Simulation summary

- IrSF (space group R3m, rhombohedral), at a temperature of 300 K: r2SCAN+rVV10 median speed (heat carriers along the worst direction) 0.96 km/s, median lifetime (heat carriers along the worst direction) 56 ps
- V2O3F (space group Imma), at 300 K: r2SCAN+U median speed (heat carriers along the worst direction) 2.4 km/s, median lifetime (heat carriers along the worst direction) 6.9 ps
- Ba2ZnSnS5 (space group Cmc21, orthorhombic), at a temperature of 600 K: r2SCAN+rVV10 median speed (heat carriers along the best direction) 1.5 km/s, median lifetime (heat carriers along the best direction) 3.5 ps
- LiTaO2 (space group P63/mmc, hexagonal), at a temperature of 300 K: DFT (r2SCAN) median speed (heat carriers along the worst direction) 3.4 km/s, median lifetime (heat carriers along the worst direction) 49 ps
- Ga2CrS4 (space group P-1, triclinic), at a temperature of 300 K: r2SCAN+rVV10 median speed (heat carriers along the best direction) 2.1 km/s, median lifetime (heat carriers along the best direction) 13 ps
- YScO2Se (space group P21/m, monoclinic), at a temperature of 300 K: DFT (r2SCAN) median speed (heat carriers along the best direction) 2.1 km/s, median lifetime (heat carriers along the best direction) 6.4 ps
- BaZnOTe (space group P63mc, hexagonal), at a temperature of 300 K: r2SCAN+rVV10 median speed (heat carriers along the worst direction) 1.3 km/s, median lifetime (heat carriers along the worst direction) 15 ps
- SrPtO3 (space group Cmcm, orthorhombic), at a temperature of 300 K: DFT (r2SCAN) median speed (heat carriers along the best direction) 2.6 km/s, median lifetime (heat carriers along the best direction) 16 ps
- Ba2YInO5 (space group Cmc21, orthorhombic), at a temperature of 300 K: DFT (r2SCAN) median speed (heat carriers along the worst direction) 1.7 km/s, median lifetime (heat carriers along the worst direction) 8.7 ps
- Cd2P2Se6 (space group R-3), at 300 K: r2SCAN+rVV10 median speed (heat carriers along the best direction) 1.7 km/s, median lifetime (heat carriers along the best direction) 9.1 ps
- CuVF6 (space group P-1), at 300 K: DFT (r2SCAN) median speed (heat carriers along the best direction) 2.3 km/s, median lifetime (heat carriers along the best direction) 4.4 ps
- HoOCl (space group P4/nmm, tetragonal), at a temperature of 300 K: DFT (r2SCAN) median speed (heat carriers along the best direction) 2.2 km/s, median lifetime (heat carriers along the best direction) 4.0 ps
- NiSO4 (space group P21/m, monoclinic), at a temperature of 600 K: r2SCAN+U+rVV10 median speed (heat carriers along the best direction) 2.7 km/s, median lifetime (heat carriers along the best direction) 2.6 ps
- Al3Te3I (space group Pnma, orthorhombic), at a temperature of 300 K: r2SCAN+rVV10 median speed (heat carriers along the best direction) 1.3 km/s, median lifetime (heat carriers along the best direction) 15 ps
- AlTe (space group P63/mmc, hexagonal), at a temperature of 600 K: r2SCAN+rVV10 median speed (heat carriers along the worst direction) 0.88 km/s, median lifetime (heat carriers along the worst direction) 30 ps
- NdBi2O4Br (space group P4/mmm, tetragonal), at a temperature of 600 K: DFT (r2SCAN) median speed (heat carriers along the worst direction) 1.7 km/s, median lifetime (heat carriers along the worst direction) 24 ps
- RaFe2Se4 (space group I4/m, tetragonal), at a temperature of 600 K: r2SCAN+rVV10 median speed (heat carriers along the best direction) 1.4 km/s, median lifetime (heat carriers along the best direction) 1.2 ps
- beta-Ge3N4 (space group P63/m), at 600 K: DFT (r2SCAN) median speed (heat carriers along the best direction) 3.2 km/s, median lifetime (heat carriers along the best direction) 9.0 ps
- ZnIn2TeS3 (space group P2/m, monoclinic), at a temperature of 600 K: r2SCAN+rVV10 median speed (heat carriers along the worst direction) 1.3 km/s, median lifetime (heat carriers along the worst direction) 39 ps
- CsTbZnSe3 (space group Cmcm), at 300 K: r2SCAN+rVV10 median speed (heat carriers along the best direction) 1.3 km/s, median lifetime (heat carriers along the best direction) 10 ps
- RhPS4 (space group P-1, triclinic), at a temperature of 300 K: r2SCAN+rVV10 median speed (heat carriers along the best direction) 4.2 km/s, median lifetime (heat carriers along the best direction) 11 ps
- BaSiTeO6 (space group P312), at 300 K: DFT (r2SCAN) median speed (heat carriers along the worst direction) 2.0 km/s, median lifetime (heat carriers along the worst direction) 15 ps
- SrV3O7 (space group Pnma), at 600 K: r2SCAN+U median speed (heat carriers along the best direction) 2.3 km/s, median lifetime (heat carriers along the best direction) 2.2 ps
- SrCaZnP2 (space group Cmc21, orthorhombic), at a temperature of 600 K: DFT (r2SCAN) median speed (heat carriers along the best direction) 2.0 km/s, median lifetime (heat carriers along the best direction) 2.6 ps